Within r2SCAN ΔSCF on r2SCAN+rVV10 geometries, a surface Zr atom (bonded to 7 O; 1.6 Å below the adsorbate-free surface's top heavy atom) beside reacted H2S (split into SH (on Zr) and H (on O)) on hydroxylated m-ZrO$_{2}$($\bar{1}$11) slab with 4.5 bridge-bonded OH per nm² of surface (coverage 0.75 per nm²) (remark: its lab check passed, but had no case like this; other products may be lower; less sure for a transition metal in a compound) is found to have a core-level Zr 3d5/2 binding-energy shift (relative to the substrate's own line) of -0.21 eV, an initial-state part of the Zr 3d5/2 shift (relative to the substrate's own line) of -0.34 eV and a final-state (screening) part of the Zr 3d5/2 shift (relative to the substrate's own line) of 0.13 eV.

Within scalar-relativistic LDA, an isolated neutral He–Mn atom pair (lowest electronic state found, relative to the separate atoms) (remark: not checked against measurements) is found to have an interaction energy (0.05 Å apart) of 10023.1 eV, an interaction energy (0.07 Å apart) of 6342.8 eV, an interaction energy (0.1 Å apart) of 3752.5 eV, an interaction energy (0.125 Å apart) of 2646.2 eV, an interaction energy (0.15 Å apart) of 1962.5 eV and an interaction energy (0.2 Å apart) of 1176.0 eV.

Within HSE, a chlorine-on-carbon substitution in 3C-SiC is found to have a distance from the Cl atom to its nearest neighbour, Si (charge +3) of 2.27 Å, a displacement of the Cl atom from the lattice site (charge +3) of 0.00 Å, a distance from the Cl atom to its nearest neighbour, Si (charge +2) of 2.29 Å, a displacement of the Cl atom from the lattice site (charge +2) of 0.01 Å, a distance from the Cl atom to its nearest neighbour, Si (charge +1) of 2.31 Å and a displacement of the Cl atom from the lattice site (charge +1) of 0.01 Å.

fragmentation of a free SbI molecule into the Sb⁻ anion and atomic iodine upon electron capture was studied in B2GP-PLYP-D3(BJ)//ωB97X-D3(BJ) (remark: not checked against measurements), where its thermochemical threshold energy at 0 K equals 1.12 eV.

The reaction Si-Si + H2O → Si-OH + H-Si of one molecule with one Si-Si bond in hydrogenated amorphous silicon carbide (a-SiC:H, 42 at.% H, Si$_{40}$C$_{44}$H$_{60}$ cell) (at one 2.31 Å bond picked as typical, with the attacked Si bonded to 1 H, 2 C and 1 Si, and the leaving Si to 2 C and 2 Si at angles of 103°, 113° and 114° to the bond) was studied in r2SCAN+rVV10 (remark: not checked against measurements; the glass is a bond-switching model), where its energy of the molecule beside the bond before it reacts (relative to the free gas and the empty glass) equals -0.27 eV.

the aqueous cleavage of the In-O bond of In(OH)2(H2O)-OZn(OH)(H2O)2 (a cluster model of an oxide of In, Ga, Zn or Sn, such as IGZO or ITO) by H3PO4 (3 further explicit waters, etchant at 1 mol/L, an alternative to the lowest path found, a path on which the metal first binds the new group) was studied in LC-ωPBE-D3(BJ)/SMD//B3LYP-D4 (remark: this method missed its lab check; the vibrations don't confirm a saddle; the metal has fewer neighbors than in many solids, so may react far more easily than its film; the metal may hold too few waters; ωB97M-V's barriers on metals are below measured ones; forms with a further bridge, which can be much lower, were left out), where its Gibbs energy barrier at 25 °C (largest rise from the reactants or any minimum reached first) equals 26.1 kJ/mol.

Dissolved Ni in orthorhombic MoN (space group Pnma) (rich limits set by the pure elements or spontaneous vacancies, ignoring other compounds) was studied in RPBE on r2SCAN geometries (remark: not checked against measurements; the perfect host can distort, which makes this less sure; this route is in doubt), where its equilibrium activation energy of diffusion as an interstitial, from its most stable site (Mo-rich) equals 4.96 eV and its equilibrium activation energy of diffusion as an interstitial, from its most stable site (N-rich) equals 5.40 eV.

A Ga atom (bonded to 4 O; 3.48 Å from the defect) at an O vacancy (charge +2; the missing O was bonded to 1 In, 1 Ga and 2 Zn; nearest metals Zn at 1.7 Å, Zn at 2.1 Å, Ga at 2.3 Å, In at 2.7 Å and Zn at 3.1 Å) in amorphous In-Ga-Zn oxide (In:Ga:Zn = 1:1:4) was studied in LAK on r2SCAN geometries (remark: such values missed their lab check; a learned potential made the glass), where its quadrupole coupling C_Q of ⁷¹Ga equals -8.5 MHz.

Within GGA-PBEsol, oxygen-deficient antipolar Pbca Hf$_{0.5}$Zr$_{0.5}$O$_{2}$ with cation fractions of 3.12% Y and 3.12% Gd compensated by vacancies at 1.56% of the oxygen positions (stress-free, one quasi-random Hf15Zr15YGdO63 cell) (remark: not checked against measurements) is found to have an energy relative to the polar Pca21 phase of -10.0 meV per formula unit.

Within DD-r2SCAN, a gallium-on-silicon substitution in alpha-quartz SiO$_{2}$ (space group P3$_{2}$21) (net spin 1 μB at charge 0 and 0 μB at charge -1) (remark: such values missed their lab check) is found to have a vertical emission energy if radiative (electron capture at charge 0) of 5.53 eV, a vertical photoionization energy (electron release from charge -1) of 9.02 eV, a vertical emission energy if radiative (hole capture at charge -1) of 1.56 eV and a vertical photoionization energy (hole release from charge 0) of 5.05 eV.

A rhenium-on-gallium substitution in monoclinic InGaZnO$_{4}$ (space group P2/m) (with its cations ordered, net spin 2 μB at charge +2 and 3 μB at charge +1) was studied in DD-r2SCAN (remark: from an extrapolated curve; such barriers missed their lab check, and real ones can be far lower), where its classical capture barrier from the configuration-coordinate curves (electron capture at charge +2) equals 0.07 eV, its Marcus capture barrier (electron capture at charge +2) equals 0.07 eV, its classical capture barrier from the configuration-coordinate curves (hole capture at charge +1) equals 0.62 eV and its Marcus capture barrier (hole capture at charge +1) equals 0.55 eV.

The reaction SiF4(g) → SiF3* + F* (dissociative adsorption) at two bonded surface atoms (bare Si and bare Si) on otherwise H-terminated Si(110) (1.25 nm² cell) was studied in HSE06-D3(BJ)//r2SCAN+rVV10 with a ωB97M-V cluster correction (remark: r2SCAN+rVV10 missed its lab check on barriers), where its activation barrier (from the adsorbed state) equals 0.47 eV, its transition-state energy (relative to the separated reactants) equals 0.19 eV, its reverse barrier equals 2.11 eV and its overall barrier (largest rise from any state to a later one) equals 0.47 eV.